Calculated properties

compound & symmetry & case & functional & result \\
\hline
IrRh$_{2}$Pt$_{12}$ & I4/m, No. 87 & at 20 GPa & r2SCAN & electronic density of states near the Fermi level (within about 0.4 eV) 1.379 states/eV per atom \\
C$_{20}$H$_{16}$Br$_{4}$FeS$_{8}$Se$_{8}$ & P$\bar{1}$, No. 2 & under uniaxial strain of +1% in the [010] direction & optB88-vdW & electronic density of states near the Fermi level (within about 0.4 eV) 0.129 states/eV per atom; spin polarization near the Fermi level -42.16 %; largest local magnetic moment (spin contribution) 3.580 μB \\